Calculated properties

[HSE06 ΔSCF on r2SCAN+rVV10 geometries] (0001) face of beta-Si3N4 bearing 6.0 NH2 and 6.0 NH species per square nanometre, N atom (in C6H16HfN2; bonded to 2 C and Hf; one of 2 alike) of the adsorbed product of the step N-H* + N-Hf(NEtMe)3* → (N)2Hf(NEtMe)2* + HNEtMe (earlier: Hf(NEtMe)4 binds at N-H and loses NEtMe as HNEtMe), surface coverage 0.67 nm⁻² (remark: not checked against measurements; the product may have lower forms): N 1s core-level shift relative to N bonded to 2 C and one Hf in gas-phase Hf(NEtMe)4 = -1.33 eV
[r2SCAN ΔSCF on HSE06 geometries] SiO2 on Si3N4, N atom (bonded to 4 Si at 1.79 to 1.83 Å; 1.8 Å from the defect's centre; 5.6 Å into the amorphous Si3N4 from the interface) at a Si dangling bond (backed by three N) (charge +1; 6.4 Å into the amorphous Si3N4 from the interface) in a stack (remark: atoms' shifts narrowly missed their lab check; one small model of the interface): N 1s chemical shift from the average binding energy in the bulk-like region of the amorphous Si3N4 in the absence of the defect = 1.96 eV
[HSE06 ΔSCF on r2SCAN geometries] monoclinic Ga2O3, complex of nitrogen incorporated on the oxygen sublattice and nitrogen incorporated on the oxygen sublattice, charge 0, on the O site with 3 Ga at 1.84 to 1.94 Å, atom: N with 1 N at 1.54 Å and 3 Ga at 1.94 to 2.03 Å, part of the defect (remark: such values missed their lab check): N 1s XPS chemical shift vs. N on the O site (q = -1) = 2.92 eV
[r2SCAN ΔSCF on r2SCAN+rVV10 geometries] bare Mo(110), N atom (in C6H18N3Ti; bonded to 2 C and Ti, and to Mo of the surface; one of 2 alike) of the adsorbed product of the step Ti(NMe2)4 → Ti(NMe2)3* + NMe2*, coverage 0.89 per nm² (remark: not checked against measurements; the product may have lower forms): XPS chemical shift of N 1s relative to nitrogen bonded to 2 C and Ti in gaseous tetrakis(dimethylamido)titanium, corrected by adding the adsorbate-free substrate's work function = 0.35 eV, initial-state part of the N 1s shift (relative to N bonded to 2 C and Ti in gaseous Ti(NMe2)4, after adding the adsorbate-free surface's work function) = 2.42 eV, final-state (screening) part of the N 1s shift (relative to N bonded to 2 C and Ti in gaseous Ti(NMe2)4, after adding the adsorbate-free surface's work function) = -2.07 eV
[r2SCAN ΔSCF] wurtzite AlN, complex of germanium incorporated on the aluminum sublattice and an aluminum-site vacancy, charge -2, atom: N with 1 Ge at 1.79 Å and 2 Al at 1.82 Å, 1.8 Å from the defect (remark: such values missed their lab check): N 1s core-level shift (CLS) referenced to the ideal bulk crystal = -1.55 eV, initial-state contribution to the N 1s core-level shift relative to the perfect crystal = -1.39 eV, final-state contribution to the N 1s core-level shift relative to the perfect crystal = -0.16 eV
[RPBE ΔSCF on r2SCAN+rVV10 geometries] Ru(0001)-p(2×2)-O (θ = 1/4, hcp sites), N atom (in C6H18HfN3; bonded to 2 C and Hf, and to Ru of the surface) of the adsorbed product of the step Hf(NMe2)4 → Hf(NMe2)3* + NMe2*, surface coverage 0.99 nm⁻² (remark: not checked against measurements; the product may have lower forms): work-function-corrected N 1s BE shift (adsorbate-free surface Φ added) relative to N bonded to 2 C and Hf in gas-phase TDMAHf = 0.37 eV
[RPBE ΔSCF on r2SCAN+rVV10 geometries] bare NiSi(010), in the setting Pnma, whose b is the shortest axis, N atom (bonded to 2 C, and to Si of the surface) of intact adsorbed pyridine, coverage 0.89 per nm² (remark: not checked against measurements; the thin slab distorts; the surface is metastable, as it has a lower form): core-level N 1s binding-energy shift (relative to N bonded to 2 C in gaseous pyridine, after adding the adsorbate-free surface's work function) = -1.11 eV
[PBEsol ΔSCF on r2SCAN+rVV10 geometries] fully oxygen-covered TiN(111), with the O adatoms extending the N sublattice and a third of them carrying H, N atom (in C2H8N, which has no bond to the surface; bonded to 2 H and 2 C; donating 2 H bonds to O) of reacted HNMe2 (turned into C2H8N (with H from the slab, with no bond to the surface)), surface coverage 1.08 nm⁻² (remark: not checked against measurements; an idealized termination; other products may be lower; the hole is probably overscreened in this small cell; a charge-transfer final state, so the main line may lie higher): core-level N 1s binding-energy shift (relative to N bonded to H and 2 C in gaseous HNMe2, after adding the adsorbate-free surface's work function) = 1.12 eV
[r2SCAN ΔSCF] cubic BN, zinc incorporated on the boron sublattice, charge -1, atom: N with 3 B at 1.50 Å and 1 Zn at 1.82 Å, 1.8 Å from the defect (remark: such values missed their lab check): N 1s core-level shift (CLS) referenced to the ideal bulk crystal = -1.72 eV, initial-state contribution to the N 1s core-level shift relative to the perfect crystal = -1.79 eV, final-state contribution to the N 1s core-level shift relative to the perfect crystal = 0.07 eV
[HSE06 ΔSCF on r2SCAN geometries] HfZrO4 (No. 7), nitrogen interstitial, polar orthorhombic phase, Hf and Zr in alternate (001) planes, charge +3, atom: N with 3 O at 1.43 Å, 2 Hf at 2.26 to 2.38 Å and 1 Zr at 2.93 Å, part of the defect (remark: such values missed their lab check): N 1s XPS chemical shift vs. N on the O site (q = -1) = 9.77 eV
[HSE06 ΔSCF on r2SCAN+rVV10 geometries] amorphous SiO2 with a surface Si-CH3 density of 4.1 nm⁻², N atom (in a molecule with no bond to the surface; bonded to H, C and N; donating an H bond to O) of intact adsorbed 1,2,4-triazole, surface coverage 0.69 nm⁻² (remark: not checked against measurements; one small patch, and a learned potential made the glass): core-level N 1s binding-energy shift (relative to N bonded to H, C and N in gaseous triazole) = -1.91 eV
[r2SCAN ΔSCF on r2SCAN+rVV10 geometries] hydroxyl-covered monoclinic HfO2(001) with a bridging OH density of 7.6 × 10¹⁴ cm⁻², N atom (in C6H18HfN3; bonded to 2 C and Hf, and to Hf of the surface) of the adsorbed product of the step O-H* + Hf(NMe2)4 → O-Hf(NMe2)3* + HNMe2, surface coverage 0.95 nm⁻² (remark: not checked against measurements; the product may have lower forms): N 1s BE shift from N attached to 2 C and one Hf in TDMAHf vapor = -0.01 eV, initial-state contribution to the N 1s core-level shift relative to N bonded to 2 C and Hf in gas-phase Hf(NMe2)4 = 0.98 eV, N 1s BE shift, final-state part (ref. N bonded to 2 C and Hf in TDMAH gas) = -0.99 eV
[HSE06 ΔSCF on r2SCAN geometries] sapphire (Al2O3), complex of fluorine incorporated on the oxygen sublattice and nitrogen incorporated on the oxygen sublattice, charge 0, atom: N with 4 Al at 1.83 to 1.88 Å, part of the defect (remark: such values missed their lab check): N 1s XPS chemical shift vs. N on the O site (q = -1) = 0.79 eV
[r2SCAN ΔSCF on HSE06 geometries] Si3N4/GaN (polar faces), N atom (bonded to 3 Si at 1.72 to 1.76 Å; 1.5 Å into the amorphous Si3N4 from the interface at the N face (000-1) of GaN) in a stack (remark: atoms' shifts narrowly missed their lab check; one small model of the interface; includes this model's interface dipole): N 1s binding energy shift relative to the average inside the GaN layer = 0.20 eV
[r2SCAN ΔSCF on r2SCAN+rVV10 geometries] Si(100)-(2×1) with two Cl atoms per dimer, one at each end, N atom (in C4H12N2Sn; bonded to 2 C and Sn; N-C 1.45 Å, N-Sn 2.02 Å) of reacted Sn(NMe2)4 (split into C4H12Cl2N2Sn (with Cl2 from the slab, with no bond to the surface) and 2 × C2H6N (on Si)), surface coverage 0.85 nm⁻² (remark: not checked against measurements; other products may be lower): shift in N 1s binding energy from that of N bonded to 2 C and Sn in tetrakis(dimethylamido)tin(IV) vapour = -0.03 eV, initial-state N 1s CLS (ref.: N bonded to 2 C and Sn in gas-phase Sn(NMe2)4) = 1.10 eV, final-state (screening) part of the N 1s shift (relative to N bonded to 2 C and Sn in gaseous Sn(NMe2)4) = -1.13 eV
[RPBE ΔSCF on r2SCAN+rVV10 geometries] clean Rh(111) surface, N atom (bonded to 2 C and Si, and to Rh of the surface; one of 2 alike) of intact adsorbed SiMe2(NMe2)2, surface coverage 1.01 nm⁻² (remark: not checked against measurements): work-function-corrected N 1s BE shift (adsorbate-free surface Φ added) relative to N bonded to 2 C and Si in gas-phase Me2Si(NMe2)2 = 0.99 eV
[PBEsol ΔSCF on r2SCAN+rVV10 geometries] adsorbate-free CoSi2(111) cut to expose an intact Si-Co-Si sandwich layer, N atom (bonded to 2 C and Ti) of intact adsorbed Ti(NMe2)4, surface coverage 0.91 nm⁻² (remark: not checked against measurements; the hole is probably overscreened in this small cell): XPS chemical shift of N 1s relative to nitrogen bonded to 2 C and Ti in gaseous tetrakis(dimethylamido)titanium, corrected by adding the adsorbate-free substrate's work function = 0.43 eV
[HSE06 ΔSCF on r2SCAN geometries] diamond-cubic Ge (No. 227), complex of substitutional nitrogen and substitutional nitrogen, at the measured lattice, charge 0, atom: N with 3 Ge at 1.94 Å, part of the defect (remark: such values missed their lab check; one k-point can split like atoms by about 0.3 eV): N 1s XPS chemical shift vs. N on the Ge site (q = -1) = 0.46 eV
[r2SCAN ΔSCF] zinc-blende GaAs (F-43m), N on As's site next to Si on Ga's site, charge -1, atom: N with 1 Si at 1.72 Å and 2 Ga at 1.96 to 1.97 Å, part of the defect (remark: such values missed their lab check; one k-point can split like atoms by about 0.3 eV): N 1s XPS chemical shift vs. N on the As site (q = 0) = -1.14 eV, initial-state component of the N 1s XPS chemical shift, referenced to nitrogen substituting for arsenic in the 0 charge state = -1.48 eV, final-state relaxation contribution to the N 1s BE shift (reference: N on the As sublattice at charge 0) = 0.34 eV
[r2SCAN ΔSCF on r2SCAN+rVV10 geometries] clean, distorted cubic TaN(100) surface, N atom (in C3H10NSi; bonded to H and Si, and to Ta of the surface) of reacted SiMe3(NHSiMe3) (split into C3H10NSi (on Ta) and C3H9Si (on Ta)), surface coverage 0.65 nm⁻² (remark: not checked against measurements; the thin slab distorts; the surface is metastable, as it has a lower form; the slab is probably too thin, so it may be 0.4 eV off; other products may be lower): core-level N 1s binding-energy shift (relative to N bonded to H and 2 Si in gaseous SiMe3(NHSiMe3), after adding the adsorbate-free surface's work function) = -2.54 eV, initial-state part of the N 1s shift (relative to N bonded to H and 2 Si in gaseous SiMe3(NHSiMe3), after adding the adsorbate-free surface's work function) = -0.03 eV, final-state (screening) part of the N 1s shift (relative to N bonded to H and 2 Si in gaseous SiMe3(NHSiMe3), after adding the adsorbate-free surface's work function) = -2.51 eV
[r2SCAN ΔSCF on r2SCAN+rVV10 geometries] hydroxylated wurtzite ZnO(0001), with 5.6 bridging OH per nm², N atom (in C6H18HfN3; bonded to 2 C and Hf) of the adsorbed product of the step O-H* + Hf(NMe2)4 → O-Hf(NMe2)3* + HNMe2, coverage 0.92 per nm² (remark: not checked against measurements; the slab has an unscreened polarization field; the product may have lower forms): N 1s BE shift from N attached to 2 C and one Hf in TDMAHf vapor = -1.87 eV, initial-state contribution to the N 1s core-level shift relative to N bonded to 2 C and Hf in gas-phase Hf(NMe2)4 = -1.00 eV, N 1s BE shift, final-state part (ref. N bonded to 2 C and Hf in TDMAH gas) = -0.87 eV
[HSE06 ΔSCF on r2SCAN geometries] wurtzite GaN (P63mc), Cl on N's site, charge +2, atom: N with 4 Ga at 1.89 to 1.97 Å, 3.3 Å from the defect (remark: such values missed their lab check): N 1s core-level shift (CLS) referenced to the ideal bulk crystal = 0.95 eV
[HSE06 ΔSCF on r2SCAN+rVV10 geometries] bare a-InGaZnO4, N atom (bonded to 3 Si, and to Zn of the surface) of intact adsorbed trisilylamine, surface coverage 0.86 nm⁻² (remark: not checked against measurements; one small patch, and a learned potential made the glass; at best metastable, as a reacted form is lower): N 1s BE shift from N with 3 bonded Si neighbors in SiH3(NSi2H6) vapor = -0.22 eV
[HSE06 ΔSCF] SiO2/GaN (polar faces), N atom (bonded to 4 Ga at 1.90 to 2.01 Å; 5.2 Å from the defect's centre; 0.7 Å into the GaN from the interface at the N face (000-1) of GaN) at an N vacancy (charge -1; 5.9 Å into the GaN from the interface at the N face (000-1) of GaN) in a stack (remark: atoms' shifts narrowly missed their lab check; one small model of the interface): N 1s core-level shift (CLS) referenced to the same atom in the defect-free cell = -0.35 eV
[HSE06 ΔSCF on r2SCAN+rVV10 geometries] bare TiO2 rutile (110) surface, N atom (in C6H18HfN3; bonded to 2 C and Hf, and to Ti of the surface) of the adsorbed product of the step Hf(NMe2)4 → Hf(NMe2)3* + NMe2*, surface coverage 0.87 nm⁻² (remark: not checked against measurements; the product may have lower forms): N 1s BE shift from N attached to 2 C and one Hf in TDMAHf vapor = 1.04 eV
[RPBE ΔSCF on r2SCAN+rVV10 geometries] bare Ir(111), N atom (bonded to 2 C and Zr; one of 2 alike) of intact adsorbed Zr(NMe2)4, coverage 0.98 per nm² (remark: not checked against measurements): shift in nitrogen 1s binding energy from that of nitrogen bonded to 2 C and Zr in gaseous tetrakis(dimethylamino)zirconium, after addition of the adsorbate-free surface's work function = -0.02 eV
[RPBE ΔSCF on r2SCAN+rVV10 geometries] clean Cu(111) surface, N atom (bonded to 2 H and N, and to Cu of the surface) of intact adsorbed MeNHNH2, surface coverage 1.14 nm⁻² (remark: not checked against measurements): core-level N 1s binding-energy shift (relative to N bonded to 2 H and N in gaseous MeNHNH2, after adding the adsorbate-free surface's work function) = -0.19 eV
[r2SCAN ΔSCF on r2SCAN+rVV10 geometries] bare RuAl(110), N atom (bonded to 2 C and Zr; N-C 1.45 Å, N-Zr 2.12 Å) of intact adsorbed Zr(NMe2)4, coverage 1.00 per nm² (remark: not checked against measurements; the hole is probably overscreened in this small cell; a charge-transfer final state, so the main line may lie higher): shift in nitrogen 1s binding energy from that of nitrogen bonded to 2 C and Zr in gaseous tetrakis(dimethylamino)zirconium, after addition of the adsorbate-free surface's work function = -0.39 eV, final-state (screening) part of the N 1s shift (relative to N bonded to 2 C and Zr in gaseous Zr(NMe2)4, after adding the adsorbate-free surface's work function) = -1.62 eV
[PBEsol ΔSCF on r2SCAN geometries] cubic diamond (C), complex of substitutional nitrogen and a hydrogen interstitial, charge 0, atom: N with 1 H at 1.30 Å and 3 C at 1.45 Å, part of the defect (remark: such values missed their lab check): N 1s XPS chemical shift vs. N on the C site (q = +1) = -3.70 eV